PBEsol run on orthorhombic dicobalt silicide, spins ferromagnetic finished: magnetic moment = 0.16 μB/atom
PBE run on Pb₂CaFeO₄ (Pmmm, No. 47) finished: magnetic moment = 0.41 μB/atom
mBJ run on sidorenkite (Na₃MnCPO₇) finished: magnetic moment = 0.38 μB/atom
PBE+U run on Ba₂Sr₂Mn₃F₁₄ (P6̄2m, No. 189) finished: magnetic moment = 0.24 μB/atom
PBE+U run on Sb₂Ni₂Ga₂O₉ (Pbam, No. 55) finished: magnetic moment = 0.19 μB/atom
PBEsol run on CuSnO2 (Imma), +1% biaxial strain in the (100) plane finished: magnetic moment = 0.08 μB/atom
PBEsol run on Ni₄TiPbO₈ (F4̄3m, No. 216), on the lattice of Ni4TiGeO8 finished: magnetic moment = 0.54 μB/atom
PBEsol run on MnCoP (P6̄2m, No. 189) finished: magnetic moment = 0.97 μB/atom [measured: MnCoP (Pnma): saturation moment per atom 1 μB (approximate)]
PBEsol run on Mn₃Co₃GaGe (P4mm, No. 99), +2% uniaxial strain along [001], other dimensions held finished: magnetic moment = 1.21 μB/atom
LDA run on PdNi (Imma, No. 74) finished: magnetic moment = 0.53 μB/atom
PBEsol run on CaNi5 (P6/mmm) finished: magnetic moment = 0.36 μB/atom
rev-vdW-DF2 run on PtNi2 (I4/mmm), on the lattice of FeNi2 finished: magnetic moment = 0.47 μB/atom
PW91 run on dicobalt germanide (Pnma, No. 62), +2% biaxial strain in the (010) plane finished: magnetic moment = 0.31 μB/atom
PBE run on VCd7Ge (Cmmm) finished: magnetic moment = 0.00 μB/atom
r2SCAN run on Mo₃VS₇Se (P3m1, No. 156), -1.5% biaxial strain in the (0001) plane finished: magnetic moment = 0.08 μB/atom
PBEsol run on TiCo₂Ta (P4/mmm, No. 123), +2.4% shear strain between [001] and [110] finished: magnetic moment = 0.00 μB/atom